Simulation summary

When tellurium replacing sulfur in PdSO<sub>4</sub> (C2/c) (1/8 substitution) is calculated with AM05, the calculated maximum gap around the Fermi energy is 1.139 eV and the calculated energy separation between the highest filled and lowest empty states is 1.139 eV.
We ran PBEsol on W<sub>3</sub>V<sub>8</sub>Hf (P3m1) and found that its volume is 14.3 A^3/atom.
When an isolated sheet of VHfS<sub>2</sub>Te<sub>2</sub> (P2/m) (1-layer) is calculated with r2SCAN, the magnetization M is 0.21 μB/atom.
When a neutral tellurium self-interstitial in ordered W<sub>0.5</sub>Mo<sub>0.5</sub>STe (P-3m1) (48-atom simulation cell) is calculated with r²SCAN+rVV10, the displacement d<sub>max</sub> of the most displaced host atom is 0.837 Å.
We ran PET-OMAD-S (machine-learned potential) on Cu4Ge2SeSTe4 (Cm) and found that its polycrystalline shear modulus in the Voigt-Reuss-Hill approximation is 20.22 GPa, its E<sub>VRH</sub> is 54.53 GPa, its frequency of the highest optical mode at Γ in the computed cell is 293.3 cm-1, its mixing energy relative to Cu<sub>2</sub>GeSeTe<sub>2</sub> and Cu<sub>2</sub>GeSTe<sub>2</sub> in the Imm2 structure is 0.666 meV/atom, its polycrystalline Poisson's ratio ν (Hill average) is 0.348 and its longitudinal wave velocity of the polycrystalline aggregate is 3.840 km/s.
When Hg<sub>2</sub>CdSe<sub>3</sub>(0 1 0) (Cc) (film 19.5 angstroms in thickness) is calculated with r2SCAN, the electron affinity is 5.06 eV.
We ran optB86b-vdW on cesium replacing barium in AgMg<sub>3</sub>Ba<sub>2</sub> (R-3m) (1/8 substitution) and found that its electronic density of states near the Fermi level (within about 0.4 eV) is 0.833 states/eV per atom.
When Sc<sub>2</sub>Sb(1 0 1) (P4/nmm) (film 11.0 angstroms in thickness) is calculated with HISS+SOC, the calculated bandgap is 0.00 eV.
When Al<sub>4</sub>CuCoRu<sub>2</sub>(1 1 0) (P4mm) (film 4.2 angstroms in thickness) is calculated with HSE06 (remark: doubtful: it includes the strain energy of another functional's geometry), the surface energy per unit area is 2.05 J/m^2.
We ran r2SCAN on a neutral vacant silicon site (site 2 of 3) in GeSi<sub>5</sub>C<sub>5</sub>Sn (P2) (24-atom simulation cell) and found that its average outward breathing displacement of the defect's nearest neighbours is -0.408 Å and its displacement d<sub>max</sub> of the most displaced host atom is 1.835 Å.
We ran PBEsol on the (11-20) surface of Mg6Pd2Zn (P-3m1) (6.9 Å film) and found that its surface energy per unit area is 0.92 J/m^2.
When PtCo5RhIrRu2 (Cm, No. 8) is calculated with MACE-MPA-0 (machine-learned potential), the polycrystalline transverse sound velocity is 3.220 km/s and the elastic-constant Debye temperature T<sub>D</sub> is 454.1 K.
When Y2Pd6PS7 (R3) (far pair) is calculated with optB88-vdW (remark: doubtful: it includes the strain energy of another functional's geometry), the E(pair) − E(isolated defects) is 0.004 eV.
When BiInSc<sub>4</sub>O (P2<sub>1</sub>/m) is calculated with PBEsol, the electronic density of states near the Fermi level (within about 0.4 eV) is 0.787 states/eV per atom.
We ran r2SCAN on rubidium replacing cesium (10-fold site) in CsPH (P1) (1/12 substitution) and found that its cell parameter a is 5.520 Å, its lattice parameter b is 6.432 Å, its unit-cell edge length c is 6.577 Å, its average distance from the dopant site to its 10 nearest neighbors is 3.431 Å and its ΔV/V (per-atom volumes) is -1.230 %.
We ran GAM on V substituting for Ta in TaWMoP3 (R3) (1 in 4) and found that its electronic density of states near the Fermi level (within about 0.4 eV) is 0.423 states/eV per atom.